First-principles data

r²SCAN on HSE06 geometries gives the Li(i)–Au(Si) pair in diamond cubic silicon in #227 (charge 0, spin 1, about C3v symmetry, nucleus: Si with 4 Si at 2.33 to 2.35 Å, 6.11 Å from the atom with the most spin, mean of 3 alike) (remark: the ground state is unsure; the isotropic part lacks core polarization) an isotropic ²⁹Si hyperfine coupling a of -7.56 MHz and an axial ²⁹Si hyperfine coupling b (A∥ = a + 2b) of -1.68 MHz.
r²SCAN on HSE06 geometries gives the S(O)–P(Si) pair in alpha-quartz silicon dioxide (charge 0, spin 1/2, about C1 symmetry, nucleus: Si with 4 O at 1.61 to 1.63 Å, 3.09 Å from the atom with the most spin) (remark: this charge is never the stable one; the isotropic part lacks core polarization) an isotropic ²⁹Si hyperfine coupling a of -17.9 MHz and an axial ²⁹Si hyperfine coupling b (A∥ = a + 2b) of -1.02 MHz.
r²SCAN on HSE06 geometries gives the point defect Os(Si) in 4H-silicon carbide (4H polytype, charge -1, spin 1/2, on the hexagonal site of Si, about Cs symmetry, nucleus: Si with 4 C at 1.87 to 1.90 Å, 3.09 Å from the atom with the most spin) (remark: the isotropic part lacks core polarization) an isotropic ²⁹Si hyperfine coupling a of -25.9 MHz and an axial ²⁹Si hyperfine coupling b (A∥ = a + 2b) of -1.58 MHz.